DFT results

Formula  Symmetry  Case  Functional  Remark  Result
orthorhombic ordered CuAl0.5In0.5F4  No. 71  -  BLYP  doubtful  density of states within about 0.4 eV of the Fermi level 0.253 states/eV per atom; spin polarisation near the Fermi level -28.83 %
AlB2-type VB2  No. 191  -  PBE  -  density of states within about 0.4 eV of the Fermi level 0.406 states/eV per atom; Drude plasma energy (mean over directions) 5.987 eV; Drude plasma energy (in the basal plane) 5.684 eV; Drude plasma energy (along c) 6.550 eV; resistivity times mean free path, ρλ (mean over directions) 7.236 10⁻¹⁶ Ω m²; resistivity times mean free path, ρλ (in the basal plane) 7.819 10⁻¹⁶ Ω m²
Zr6CN5  P2/m  -  LDA  -  density of states within about 0.4 eV of the Fermi level 0.306 states/eV per atom
HfNbSe4  -  Br at the Se position (BrSe) (next to 1 Hf and 2 Nb) in a sheet, Br doping level: 12.5%  WC  doubtful: the cells may differ in a second way, such as a distortion that only some of them made, so their differences needn't come from the stated change  density of states within about 0.4 eV of the Fermi level 0.403 states/eV per atom